DFT results

coincidence interface of RuAl(110) with Ta-terminated WC-type TaN(0001), matched at 6:10 surface cells, rotated by 24.7°, TaN strained by 1.6% and -0.5% by RPBE (remark: the same calculation in r2SCAN missed its lab check; an idealized interface) -> interfacial work of adhesion 4.38 J/m²
coincidence interface of Ir(111) with N-terminated wurtzite AlN(000-1), matched at 4:3 surface cells, rotated by 30°, AlN strained by 1% and 1% by r2SCAN+rVV10 (remark: the same calculation in r2SCAN missed its lab check; an idealized interface) -> interfacial work of adhesion 3.57 J/m², work of separation with each face keeping its interfacial atoms 4.76 J/m²
Mo/TiN/Mo trilayer of bcc Mo(110) and N-terminated rock-salt TiN(111), 15 atomic planes thick, listed from the bottom up, matched at 10:9:10 surface cells, strained by up to 0.9%, close-packed rows parallel by GGA-PBEsol (remark: the same calculation in r2SCAN missed its lab check; an idealized interface) -> adhesion energy between the TiN and the upper Mo 5.56 J/m²
interface between Ti-terminated rocksalt TiN(111) and fcc Rh(111), listed from the bottom up, matched at 7:9 surface cells, strained by up to 0.9%, each crystal's close-packed rows turned from the last one's by 19° by RPBE (remark: the same calculation in r2SCAN missed its lab check; an idealized interface) -> adhesion energy of rhodium on TiN 4.73 J/m²
coincidence interface of B20 CoSi(001) with two sheets of graphene, matched at 4:15 surface cells, rotated by 15°, graphene strained by 0.8% and -3% by rev-vdW-DF2 (remark: the same calculation in r2SCAN missed its lab check; an idealized interface; the interface was relaxed in a higher electronic state; its electronic or magnetic state is unsure) -> interfacial work of adhesion 0.42 J/m²
fcc Cu(111) / Si-terminated fluorite CoSi2(111) junction, listed from the bottom up, matched at 7:3 surface cells, strained by up to 1.4%, each crystal's close-packed rows turned from the last one's by 11° by GGA-PBEsol (remark: the same calculation in r2SCAN missed its lab check; an idealized interface) -> adhesion work of CoSi₂ atop Cu 2.79 J/m²
MnP-type NiSi(010) / N-terminated rock-salt TiN(111) (7 atomic planes) / MnP-type NiSi(010) junction, listed from the bottom up, matched at 4:15:4 surface cells, strained by up to 3.7%, each crystal's close-packed rows turned from the last one's by 5° then 5° by GGA-PBEsol (remark: the same calculation in r2SCAN missed its lab check; an idealized interface) -> adhesion work between TiN and the top NiSi 2.99 J/m²
the CsCl-type NiAl(110) / Si-terminated fluorite NiSi2(111) junction, listed from the bottom up, matched at 12:11 surface cells, strained by up to 1.8%, each crystal's close-packed rows turned from the last one's by 6° by GGA-PBEsol (remark: the same calculation in r2SCAN missed its lab check; an idealized interface) -> work of adhesion of NiSi₂ on NiAl 2.23 J/m²
coincidence interface of Al(111) with N-terminated TiN(111), matched at 13:12 surface cells, rotated by 16.1°, TiN strained by -1.7% and -1.7% by r²SCAN (remark: this method missed its lab check; an idealized interface; the clean interface may be only metastable) -> interfacial work of adhesion 3.92 J/m², work of separation with each face keeping its interfacial atoms 4.32 J/m²
coincidence interface of NiAl(110) with two sheets of graphene, matched at 9:20 surface cells, rotated by 30°, graphene strained by 0.8% and -1.2% by r2SCAN+rVV10 (remark: the same calculation in r2SCAN missed its lab check; an idealized interface) -> interfacial work of adhesion 0.39 J/m²
Mo(110)/HfN(001)/Mo(110) stack (bcc Mo, 4 atomic planes of rocksalt HfN), listed from the bottom up, matched at 7:5:7 surface cells, strained by up to 1.7%, each crystal's close-packed rows turned from the last one's by 9° then 9° by GGA-PBEsol (remark: the same calculation in r2SCAN missed its lab check; an idealized interface) -> adhesion energy between the HfN and the upper Mo 2.65 J/m²
coincidence interface of Mo(110) with N-terminated WC-type TaN(0001), matched at 15:14 surface cells, rotated by 0.4°, TaN strained by 1.4% and -0.7% by GGA-PBEsol (remark: the same calculation in r2SCAN missed its lab check; an idealized interface; the parted face is only metastable) -> interfacial work of adhesion 5.66 J/m², work of separation with each face keeping its interfacial atoms 6.11 J/m²
hcp Ru(0001) / one sheet of 2H-TaS2 / hcp Ru(0001) junction, listed from the bottom up, matched at 13:9:13 surface cells, strained by up to 1.3%, each crystal's close-packed rows turned from the last one's by 14° then 14°, taking the sheet's zigzag rows by vdW-DF-cx (remark: the same calculation in r2SCAN missed its lab check; an idealized interface) -> work of adhesion (between the 2H-TaS2 and the upper Ru) 2.12 J/m²
Al-terminated θ-CuAl2(110) / 4 atomic planes of Mo2N (fcc metal with ordered N in half of its octahedral holes)(001) / Al-terminated θ-CuAl2(110) junction, listed from the bottom up, matched at 5:6:5 surface cells, strained by up to 3.2%, each crystal's close-packed rows turned from the last one's by 16° then 16° by RPBE (remark: the same calculation in r2SCAN missed its lab check; an idealized interface; a lower structure may exist) -> adhesion work between Mo₂N and the top CuAl₂ 1.66 J/m²
coincidence interface of Al-terminated θ-CuAl2(001) with O-terminated α-quartz SiO2(0001), matched at 3:5 surface cells, rotated by 15°, SiO2 strained by 3.5% and -0.4% by r2SCAN+rVV10 (remark: the same calculation in r2SCAN missed its lab check; an idealized interface; the partner is strained, as a thick film wouldn't be; a lower structure may exist; the partner has distorted; the bare oxygen-rich face may have a lower form) -> interfacial work of adhesion 6.04 J/m², work of separation with each face keeping its interfacial atoms 6.04 J/m²
coincidence interface of Si-terminated CoSi2(111) with bcc Ta(110), matched at 5:8 surface cells, rotated by 24.7°, Ta strained by 0.5% and -1.5% by r2SCAN+rVV10 (remark: the same calculation in r2SCAN missed its lab check; an idealized interface) -> interfacial work of adhesion 4.45 J/m²